First-principles data

DFT-r2SCAN gives Au$_5$Ca$_6$ [Immm, #71] an ω$_p$ of 3.88 eV, a Fermi velocity v$_F$ (rms) of 4.53 ×10⁵ m/s, a product of resistivity and mean free path of 16.5 ×10⁻¹⁶ Ω m², a plasma frequency along the direction where it is lowest of 3.24 eV, a largest principal plasma frequency of 4.70 eV and a resistivity × MFP along the best axis of 13.0 ×10⁻¹⁶ Ω m².
r2SCAN+rVV10 gives Hg$_2$BaBr$_6$ [C2/c, #15] a zz component of the Ba electric-field-gradient tensor in its principal axis system of -4.01 ×10²¹ V/m², a Ba quadrupolar asymmetry parameter η$_Q$ of 0.47, a Ba quadrupolar coupling constant C$_Q$ (absolute value) of 22.9 MHz and a maximum barium nuclear quadrupole resonance (NQR) frequency of 11.9 MHz.